crystal, symmetry, case, theory, remark, result
BaSr2MgSi2O8, P-3m1, conduction-band electrons, HSE06 + spin-orbit coupling, -, Seebeck coefficient S at T = 600 K and doping concentration 1e+18 cm⁻³ -470 uV/K; Seebeck coefficient S at T = 600 K and doping concentration 1e+19 cm⁻³ -275 uV/K; Seebeck coefficient S at T = 600 K and doping concentration 1e+20 cm⁻³ -108 uV/K
rocksalt samarium bismuthide, -, conduction-band electrons, hybrid DFT (HSE06), -, Seebeck coefficient S at T = 600 K and doping concentration 1e+18 cm⁻³ -8 uV/K; Seebeck coefficient S at T = 600 K and doping concentration 1e+19 cm⁻³ -8 uV/K; Seebeck coefficient S at T = 600 K and doping concentration 1e+20 cm⁻³ -9 uV/K; Seebeck coefficient S at T = 600 K and doping concentration 1e+21 cm⁻³ -16 uV/K
luzonite Cu3AsS4, -, conduction-band electrons, r²SCAN + spin-orbit coupling, "The undoped crystal's own electrons and holes change the coefficient by 10 μV/K or more up to 10¹⁹ per cm³ at 300 K, up to 10²⁰ at 600 K and up to 10²⁰ at 900 K, and the second set's often at heavier doping and lower temperature too. Those values, of which some even have their sign reversed, hang on the overlap, and on giving electrons and holes the same relaxation time. r2SCAN can close a real gap. HSE06 gives these bands a gap of 0.72 eV", Seebeck coefficient S at T = 600 K and doping concentration 1e+18 cm⁻³ 36 uV/K; Seebeck coefficient S at T = 600 K and doping concentration 1e+19 cm⁻³ 25 uV/K; Seebeck coefficient S at T = 600 K and doping concentration 1e+20 cm⁻³ -59 uV/K; Seebeck coefficient S at T = 600 K and doping concentration 1e+21 cm⁻³ -64 uV/K
PtN2, Pa-3, holes, r²SCAN + spin-orbit coupling, -, Seebeck coefficient S at T = 600 K and doping concentration 1e+18 cm⁻³ 643 uV/K; Seebeck coefficient S at T = 600 K and doping concentration 1e+19 cm⁻³ 445 uV/K; Seebeck coefficient S at T = 600 K and doping concentration 1e+20 cm⁻³ 257 uV/K; Seebeck coefficient S at T = 600 K and doping concentration 1e+21 cm⁻³ 112 uV/K
PdAu2F6, P-1, hole transport, HSE06 + spin-orbit coupling, "The holes are so heavy that they may hop rather than move in bands, which the calculation assumes", Seebeck coefficient S at T = 600 K and doping concentration 1e+18 cm⁻³ 807 uV/K; Seebeck coefficient S at T = 600 K and doping concentration 1e+19 cm⁻³ 609 uV/K; Seebeck coefficient S at T = 600 K and doping concentration 1e+20 cm⁻³ 411 uV/K; Seebeck coefficient S at T = 600 K and doping concentration 1e+21 cm⁻³ 213 uV/K
Ba2Nb2O7, Cmc2_1, hole transport, r²SCAN + spin-orbit coupling, -, Seebeck coefficient S at T = 600 K and doping concentration 1e+18 cm⁻³ 767 uV/K; Seebeck coefficient S at T = 600 K and doping concentration 1e+19 cm⁻³ 569 uV/K; Seebeck coefficient S at T = 600 K and doping concentration 1e+20 cm⁻³ 369 uV/K; Seebeck coefficient S at T = 600 K and doping concentration 1e+21 cm⁻³ 164 uV/K
copper(I) vanadate, I-42m, conduction-band electrons, r²SCAN + spin-orbit coupling, "The undoped crystal's own electrons and holes change the coefficient by 10 μV/K or more up to 10¹⁹ per cm³ at 600 K and up to 10¹⁹ at 900 K, and the second set's often at heavier doping and lower temperature too. Those values hang on the gap, and on giving electrons and holes the same relaxation time. r2SCAN usually makes a gap too narrow. HSE06 gives these bands a gap of 1.79 eV", Seebeck coefficient S at T = 600 K and doping concentration 1e+18 cm⁻³ -283 uV/K; Seebeck coefficient S at T = 600 K and doping concentration 1e+19 cm⁻³ -295 uV/K; Seebeck coefficient S at T = 600 K and doping concentration 1e+20 cm⁻³ -142 uV/K; Seebeck coefficient S at T = 600 K and doping concentration 1e+21 cm⁻³ -54 uV/K
CaMgGe, P-62m, holes, HSE06 + spin-orbit coupling, -, Seebeck coefficient S at T = 600 K and doping concentration 1e+18 cm⁻³ 94 uV/K; Seebeck coefficient S at T = 600 K and doping concentration 1e+19 cm⁻³ 280 uV/K; Seebeck coefficient S at T = 600 K and doping concentration 1e+20 cm⁻³ 142 uV/K; Seebeck coefficient S at T = 600 K and doping concentration 1e+21 cm⁻³ 65 uV/K
CdC2O4, P21/c, holes, r²SCAN + spin-orbit coupling, -, Seebeck coefficient S at T = 600 K and doping concentration 1e+18 cm⁻³ 791 uV/K; Seebeck coefficient S at T = 600 K and doping concentration 1e+19 cm⁻³ 592 uV/K; Seebeck coefficient S at T = 600 K and doping concentration 1e+20 cm⁻³ 394 uV/K; Seebeck coefficient S at T = 600 K and doping concentration 1e+21 cm⁻³ 197 uV/K
BaBiAlS4, P2_1/m, conduction-band electrons, HSE06 + spin-orbit coupling, -, Seebeck coefficient S at T = 600 K and doping concentration 1e+18 cm⁻³ -740 uV/K; Seebeck coefficient S at T = 600 K and doping concentration 1e+19 cm⁻³ -542 uV/K; Seebeck coefficient S at T = 600 K and doping concentration 1e+20 cm⁻³ -344 uV/K; Seebeck coefficient S at T = 600 K and doping concentration 1e+21 cm⁻³ -144 uV/K
Al3O3(PO4), R3m, electrons, r²SCAN + spin-orbit coupling, -, Seebeck coefficient S at T = 600 K and doping concentration 1e+18 cm⁻³ -477 uV/K; Seebeck coefficient S at T = 600 K and doping concentration 1e+19 cm⁻³ -282 uV/K; Seebeck coefficient S at T = 600 K and doping concentration 1e+20 cm⁻³ -112 uV/K
scheelite-type potassium periodate, -, conduction-band electrons, HSE06 + spin-orbit coupling, -, Seebeck coefficient S at T = 600 K and doping concentration 1e+18 cm⁻³ -539 uV/K; Seebeck coefficient S at T = 600 K and doping concentration 1e+19 cm⁻³ -342 uV/K; Seebeck coefficient S at T = 600 K and doping concentration 1e+20 cm⁻³ -160 uV/K; Seebeck coefficient S at T = 600 K and doping concentration 1e+21 cm⁻³ -47 uV/K
cubic silver niobium oxide, -, hole transport, r²SCAN + spin-orbit coupling, -, Seebeck coefficient S at T = 600 K and doping concentration 1e+18 cm⁻³ 850 uV/K; Seebeck coefficient S at T = 600 K and doping concentration 1e+19 cm⁻³ 652 uV/K; Seebeck coefficient S at T = 600 K and doping concentration 1e+20 cm⁻³ 455 uV/K; Seebeck coefficient S at T = 600 K and doping concentration 1e+21 cm⁻³ 270 uV/K
CaAgVO4, Pnma, holes, HSE06 + spin-orbit coupling, -, Seebeck coefficient S at T = 600 K and doping concentration 1e+18 cm⁻³ 777 uV/K; Seebeck coefficient S at T = 600 K and doping concentration 1e+19 cm⁻³ 579 uV/K; Seebeck coefficient S at T = 600 K and doping concentration 1e+20 cm⁻³ 382 uV/K; Seebeck coefficient S at T = 600 K and doping concentration 1e+21 cm⁻³ 189 uV/K
SnSiP3, Pnma, holes, r²SCAN + spin-orbit coupling, "The undoped crystal's own electrons and holes change the coefficient by 10 μV/K or more up to 10²¹ per cm³ at 300 K, up to 10²¹ at 600 K and up to 10²¹ at 900 K, and the second set's often at heavier doping and lower temperature too. Those values, of which some even have their sign reversed, hang on the overlap, and on giving electrons and holes the same relaxation time. r2SCAN can close a real gap. HSE06 gives these bands no gap", Seebeck coefficient S at T = 600 K and doping concentration 1e+18 cm⁻³ -2 uV/K; Seebeck coefficient S at T = 600 K and doping concentration 1e+19 cm⁻³ -2 uV/K; Seebeck coefficient S at T = 600 K and doping concentration 1e+20 cm⁻³ -2 uV/K; Seebeck coefficient S at T = 600 K and doping concentration 1e+21 cm⁻³ -4 uV/K
AgScS2, P-3m1, conduction-band electrons, r²SCAN + spin-orbit coupling, "The undoped crystal's own electrons and holes change the coefficient by 10 μV/K or more up to 10¹⁸ per cm³ at 900 K, and the second set's often at heavier doping and lower temperature too. Those values hang on the gap, and on giving electrons and holes the same relaxation time. r2SCAN usually makes a gap too narrow. HSE06 gives these bands a gap of 1.91 eV", Seebeck coefficient S at T = 600 K and doping concentration 1e+18 cm⁻³ -633 uV/K; Seebeck coefficient S at T = 600 K and doping concentration 1e+19 cm⁻³ -436 uV/K; Seebeck coefficient S at T = 600 K and doping concentration 1e+20 cm⁻³ -245 uV/K; Seebeck coefficient S at T = 600 K and doping concentration 1e+21 cm⁻³ -101 uV/K
Sr4Al6O12S, I-43m, electrons, r²SCAN + spin-orbit coupling, -, Seebeck coefficient S at T = 600 K and doping concentration 1e+18 cm⁻³ -476 uV/K; Seebeck coefficient S at T = 600 K and doping concentration 1e+19 cm⁻³ -281 uV/K; Seebeck coefficient S at T = 600 K and doping concentration 1e+20 cm⁻³ -112 uV/K
AgAlTe2, I-42d, electrons, HSE06 + spin-orbit coupling, -, Seebeck coefficient S at T = 600 K and doping concentration 1e+18 cm⁻³ -339 uV/K; Seebeck coefficient S at T = 600 K and doping concentration 1e+19 cm⁻³ -159 uV/K; Seebeck coefficient S at T = 600 K and doping concentration 1e+20 cm⁻³ -71 uV/K
Ca3AlN3, P21/c, electrons, HSE06 + spin-orbit coupling, -, Seebeck coefficient S at T = 600 K and doping concentration 1e+18 cm⁻³ -456 uV/K; Seebeck coefficient S at T = 600 K and doping concentration 1e+19 cm⁻³ -263 uV/K; Seebeck coefficient S at T = 600 K and doping concentration 1e+20 cm⁻³ -96 uV/K; Seebeck coefficient S at T = 600 K and doping concentration 1e+21 cm⁻³ -76 uV/K
Li4(OH)3Cl, P21/m, electrons, HSE06 + spin-orbit coupling, -, Seebeck coefficient S at T = 600 K and doping concentration 1e+18 cm⁻³ -520 uV/K; Seebeck coefficient S at T = 600 K and doping concentration 1e+19 cm⁻³ -324 uV/K; Seebeck coefficient S at T = 600 K and doping concentration 1e+20 cm⁻³ -144 uV/K
CaNbVO6, P-31c, holes, r²SCAN + spin-orbit coupling, -, Seebeck coefficient S at T = 600 K and doping concentration 1e+18 cm⁻³ 812 uV/K; Seebeck coefficient S at T = 600 K and doping concentration 1e+19 cm⁻³ 614 uV/K; Seebeck coefficient S at T = 600 K and doping concentration 1e+20 cm⁻³ 416 uV/K; Seebeck coefficient S at T = 600 K and doping concentration 1e+21 cm⁻³ 219 uV/K
Al2SbP, I-42d, conduction-band electrons, r²SCAN + spin-orbit coupling, -, Seebeck coefficient S at T = 600 K and doping concentration 1e+18 cm⁻³ -561 uV/K; Seebeck coefficient S at T = 600 K and doping concentration 1e+19 cm⁻³ -364 uV/K; Seebeck coefficient S at T = 600 K and doping concentration 1e+20 cm⁻³ -181 uV/K; Seebeck coefficient S at T = 600 K and doping concentration 1e+21 cm⁻³ -60 uV/K
Ba2TiSnO6, Fm-3m, conduction-band electrons, r²SCAN + spin-orbit coupling, -, Seebeck coefficient S at T = 600 K and doping concentration 1e+18 cm⁻³ -860 uV/K; Seebeck coefficient S at T = 600 K and doping concentration 1e+19 cm⁻³ -662 uV/K; Seebeck coefficient S at T = 600 K and doping concentration 1e+20 cm⁻³ -464 uV/K; Seebeck coefficient S at T = 600 K and doping concentration 1e+21 cm⁻³ -267 uV/K
tritin tetroxide, Pbam, conduction-band electrons, HSE06 + spin-orbit coupling, -, Seebeck coefficient S at T = 600 K and doping concentration 1e+18 cm⁻³ -685 uV/K; Seebeck coefficient S at T = 600 K and doping concentration 1e+19 cm⁻³ -487 uV/K; Seebeck coefficient S at T = 600 K and doping concentration 1e+20 cm⁻³ -289 uV/K; Seebeck coefficient S at T = 600 K and doping concentration 1e+21 cm⁻³ -100 uV/K
Na8SnSi6O18, R-3m, hole transport, HSE06 + spin-orbit coupling, "The holes are so heavy that they may hop rather than move in bands, which the calculation assumes", Seebeck coefficient S at T = 600 K and doping concentration 1e+18 cm⁻³ 851 uV/K; Seebeck coefficient S at T = 600 K and doping concentration 1e+19 cm⁻³ 653 uV/K; Seebeck coefficient S at T = 600 K and doping concentration 1e+20 cm⁻³ 454 uV/K; Seebeck coefficient S at T = 600 K and doping concentration 1e+21 cm⁻³ 256 uV/K
GaAl3N4, P-43m, conduction-band electrons, HSE06 + spin-orbit coupling, -, Seebeck coefficient S at T = 600 K and doping concentration 1e+18 cm⁻³ -566 uV/K; Seebeck coefficient S at T = 600 K and doping concentration 1e+19 cm⁻³ -369 uV/K; Seebeck coefficient S at T = 600 K and doping concentration 1e+20 cm⁻³ -181 uV/K; Seebeck coefficient S at T = 600 K and doping concentration 1e+21 cm⁻³ -56 uV/K
Ba2TeO5, C2/c, hole transport, r²SCAN + spin-orbit coupling, "The holes are so heavy that they may hop rather than move in bands, which the calculation assumes", Seebeck coefficient S at T = 600 K and doping concentration 1e+18 cm⁻³ 829 uV/K; Seebeck coefficient S at T = 600 K and doping concentration 1e+19 cm⁻³ 630 uV/K; Seebeck coefficient S at T = 600 K and doping concentration 1e+20 cm⁻³ 432 uV/K; Seebeck coefficient S at T = 600 K and doping concentration 1e+21 cm⁻³ 238 uV/K
NaCl-type tin monotelluride, -, hole transport, r²SCAN + spin-orbit coupling, "The undoped crystal's own electrons and holes change the coefficient by 10 μV/K or more up to 10¹⁸ per cm³ at 300 K, up to 10¹⁹ at 600 K and up to 10²⁰ at 900 K, and the second set's often at heavier doping and lower temperature too. Those values hang on the gap, and on giving electrons and holes the same relaxation time. r2SCAN usually makes a gap too narrow. HSE06 gives these bands a gap of 0.06 eV", Seebeck coefficient S at T = 600 K and doping concentration 1e+18 cm⁻³ 92 uV/K; Seebeck coefficient S at T = 600 K and doping concentration 1e+19 cm⁻³ 174 uV/K; Seebeck coefficient S at T = 600 K and doping concentration 1e+20 cm⁻³ 155 uV/K; Seebeck coefficient S at T = 600 K and doping concentration 1e+21 cm⁻³ 64 uV/K
Ba8PtSi2O14, C2/m, hole transport, r²SCAN + spin-orbit coupling, "The holes are so heavy that they may hop rather than move in bands, which the calculation assumes", Seebeck coefficient S at T = 600 K and doping concentration 1e+18 cm⁻³ 730 uV/K; Seebeck coefficient S at T = 600 K and doping concentration 1e+19 cm⁻³ 531 uV/K; Seebeck coefficient S at T = 600 K and doping concentration 1e+20 cm⁻³ 331 uV/K; Seebeck coefficient S at T = 600 K and doping concentration 1e+21 cm⁻³ 116 uV/K
Ge3As2Se6, R-3m, conduction-band electrons, r²SCAN + spin-orbit coupling, "The undoped crystal's own electrons and holes change the coefficient by 10 μV/K or more up to 10¹⁹ per cm³ at 600 K and up to 10²⁰ at 900 K, and the second set's often at heavier doping and lower temperature too. Those values, of which some even have their sign reversed, hang on the gap, and on giving electrons and holes the same relaxation time. r2SCAN usually makes a gap too narrow. HSE06 gives these bands a gap of 0.54 eV", Seebeck coefficient S at T = 600 K and doping concentration 1e+18 cm⁻³ -43 uV/K; Seebeck coefficient S at T = 600 K and doping concentration 1e+19 cm⁻³ -290 uV/K; Seebeck coefficient S at T = 600 K and doping concentration 1e+20 cm⁻³ -178 uV/K; Seebeck coefficient S at T = 600 K and doping concentration 1e+21 cm⁻³ -89 uV/K
Lu3BiO3, C2/m, hole transport, HSE06 + spin-orbit coupling, -, Seebeck coefficient S at T = 600 K and doping concentration 1e+18 cm⁻³ 438 uV/K; Seebeck coefficient S at T = 600 K and doping concentration 1e+19 cm⁻³ 385 uV/K; Seebeck coefficient S at T = 600 K and doping concentration 1e+20 cm⁻³ 201 uV/K; Seebeck coefficient S at T = 600 K and doping concentration 1e+21 cm⁻³ 48 uV/K
Ag3Ga3SiSe8, P-4, hole transport, r²SCAN + spin-orbit coupling, -, Seebeck coefficient S at T = 600 K and doping concentration 1e+18 cm⁻³ 706 uV/K; Seebeck coefficient S at T = 600 K and doping concentration 1e+19 cm⁻³ 508 uV/K; Seebeck coefficient S at T = 600 K and doping concentration 1e+20 cm⁻³ 310 uV/K; Seebeck coefficient S at T = 600 K and doping concentration 1e+21 cm⁻³ 118 uV/K